ωB97M-V with measured sublimation enthalpies gives the reaction Pt(CH3)2(cod)(g) + 29 H2O2(g) → Pt(s) + 10 CO2(g) + 38 H2O(g) (cod: 1,5-cyclooctadiene) (remark: this method missed its lab check) a ΔH_298K for the reaction of -95.53 eV.

r²SCAN with HSE06 band edges predicts that Sn_Ta in Aurivillius-phase Ta2Bi2SrO9 (Cmc21) (with the pure elements as reservoirs) (remark: not checked against measurements) has a defect formation enthalpy with the Fermi energy at midgap of 5.67 eV and a favored charge state for the Fermi level at the gap center of -1 e.

LDA gives NbOI2-type NbOClI monolayer, Cl/I bridge-ordered, metals dimerized across Cl (relaxed from a polar start) (remark: not checked against measurements; it has no polar well) a unit-cell length along the metal–oxygen chain direction of 3.821 Å, a lattice vector length along the halogen-bridged axis of 7.080 Å, a thickness measured from the bottom atomic plane to the top atomic plane of 3.86 Å and a metal dimerization Δ = d_long − d_short of the M–M distances across the halogen bridges of 1.268 Å.

ωB97X-D3(BJ) gives the exchange reaction WBr5(g) + Al(C2H5)3(g) → W(C2H5)Br4(g) + Al(C2H5)2Br(g) a ΔS_rxn at 298 K and 1 bar of -8.2 J/(mol K) and a ΔZPVE from reactants to products of 5.1 kJ mol⁻¹.

HSE06 on r²SCAN geometries gives an In atom (bonded to 5 O; 3.03 Å from the defect) at an O vacancy holding one H (charge +1; as H on metal; the missing O was bonded to 1 In and 2 Zn; nearest metals Zn at 1.7 Å, Zn at 1.7 Å, Zn at 2.8 Å, In at 3.0 Å and In at 3.3 Å) in amorphous multicomponent oxide with In, Ga and Zn cations in a mole ratio of 1:1:4 (remark: such values missed their lab check, which had only other elements; a learned potential made the glass; includes a lasting rearrangement of the glass) a ¹¹⁵In nuclear quadrupole coupling constant (C_Q) of 243 MHz.

r²SCAN+rVV10 predicts that the band of the rock of CH3 bonded to C (the 3rd highest in wavenumber of 5 such; one mode per cell) at the reacting site after the step O-HfCl3* + tBuOH → O-HfCl2(OtBu)* + HCl (earlier: HfCl4 binds at O-H and loses Cl as HCl) on (101)-oriented alpha-cristobalite SiO2 with 4.9 Q3 Si-OH surface sites per nm² (1.6 nm² cell) (remark: not checked against measurements; the product may have lower forms) has an integrated IR absorption intensity per cell, polarised along the surface normal of 8.9 km/mol.

HSE predicts that a S_O-Ba_Hf pair in m-HfO2 (in its lowest form at each charge) (remark: not checked against measurements) has a relaxation volume for q = -2, E_F at the VBM of 22.8 Å3, a relaxation volume ΔV_rel of the -2 charge state, Fermi energy at the conduction band edge of 22.6 Å3, a gradient of formation energy against tensile biaxial strain, (001) plane, charge -2, p-type limit (E_F at VBM) of -682 meV/% and a strain coefficient of the formation energy for uniaxial stress along [100], tension positive, charge state q = -2, E_F = VBM of -191 meV/%.

HSE predicts that a vanadium-for-hafnium substitution in zircon-type HfSiO4 (with the pure elements as reservoirs) (remark: a hybrid suits this metal reservoir poorly; not checked against measurements) has a defect formation enthalpy with the Fermi energy at midgap of 4.15 eV, a favored charge state for the Fermi level at the gap center of -1 e, an E_f(q = +1, E_F = E_VBM) of 4.10 eV, an E_f(q = 0, E_F = E_VBM) of 5.23 eV, an E_f(q = -1, E_F = E_VBM) of 7.77 eV and an E_f(q = -2, E_F = E_VBM) of 12.93 eV.

GGA-PBEsol predicts that antimony as a solute on the (111) face of Cu (Fm-3m) (unreconstructed, with the B step (close-packed, with a triangular microfacet), on the vicinal (332) surface with terraces 11.7 Å wide, one Sb per 7.6 Å of step, with Sb in place of a top-layer Cu atom at the step's foot) (remark: converged only to about 0.04 eV) has a WF shift vs. the pristine surface of 0.08 eV.

HSE06-D3(BJ)//r²SCAN+rVV10 predicts that the reaction O-Ti(NMe2)3* → O-TiH(NMe2)2* + MeN=CH2 (β-hydride elimination; following O-H* + Ti(NMe2)4 → O-Ti(NMe2)3* + HNMe2; the grafted Ti is bonded to one O of the surface) on hydroxylated anatase TiO2(001), with 4.7 terminal OH per nm² (1.28 nm² cell) (remark: not checked against measurements; the starting surface has a lower form) has an energy of reaction to the separated products of 2.64 eV, a ΔE_r at the best site identified, products at infinite separation of 2.30 eV, an energy of reaction to the adsorbed products (desorption not included) of 1.80 eV and a product desorption energy of 0.84 eV.

r²SCAN gives Ge→Rh substitution (Ge in place of Rh) at the Σ3 (111)[1-10] symmetric tilt GB in CsCl-structure RhAl (most stable site, one solute atom per 0.61 nm²) a distance between the germanium solute and its closest rhodium neighbor of 2.51 Å, a distance between the germanium solute and its closest aluminum neighbor of 2.62 Å and an atomic volume of the Ge solute (Voronoi) of 15.0 Å3.

HSE gives a H_i-Ca_Al pair in wurtzite AlN (charge -1, spin 1/2, about Cs symmetry, nucleus: Al with 4 N at 1.88 to 1.90 Å, 4.02 Å from the atom with the most spin) (remark: this charge is never the stable one; the isotropic part lacks core polarization) an isotropic component of the aluminum-27 hyperfine interaction of 23.8 MHz and an axial part b of the aluminum-27 hyperfine interaction (A∥ = A_iso + 2b) of 2.20 MHz.

r²SCAN+rVV10 predicts that a surface Ga atom (bonded to 3 N, and to O of the adsorbate; level with the adsorbate-free surface's top heavy atom) beside intact adsorbed O2 on clean GaN(10-10) slab (coverage 1.01 per nm²) has a Ga-N bond length (min) of 1.91 Å, a largest bond length d(Ga–N) of 1.97 Å and a substrate–adsorbate bond distance d(Ga–O) of 1.86 Å.

HISS predicts that O interstitial in amorphous In-Ga-Zn-O (In:Ga:Zn = 1:3:2) (mean over sites) (remark: a learned potential made the glass; not checked against measurements; it may sooner change its charge at most sites; a lower hop is often missed) has a lowest single-hop barrier (charge 0, the O-O bond passes to another pair of O) of 1.79 eV.

HSE06 on r²SCAN geometries predicts that an O atom (bonded to 2 In and 1 Zn at 1.92 to 2.21 Å) in amorphous multicomponent oxide with In, Ga and Zn cations in a mole ratio of 2:1:2 (defect-free, quenched sample 5) (remark: such values missed their lab check; a learned potential made the glass) has a ¹⁷O QCC (C_Q) of 2.34 MHz.

GGA-PBEsol gives polar orthorhombic (Pca21) ZrO2 with Lu on 6.25% of the cation sites and compensating vacancies on 1.56% of the O sites (clamped to the polar phase's (111) plane at +2% biaxial strain, in its own lowest orientation, one quasi-random Zr30Lu2O63 cell) (remark: not checked against measurements) a smallest of the three pseudocubic lattice parameters of 5.101 Å, an intermediate pseudocubic lattice parameter of 5.127 Å and a length of the longest pseudocubic cell edge of 5.299 Å.